Computed values

Within HSE06 hybrid DFT, the (110) face of Nb8In (I4/mmm, #139) (thickness t = 20.8 Å) is found to have a calculated band gap of 0.00 eV. The (100) face of In3NSb2 (I-4m2, #119) (thickness t = 6.3 Å) was studied in HISS+SOC (remark: doubtful: the k-points may have missed a band edge, or a crossing of bands), where its calculated band gap equals 0.24 eV.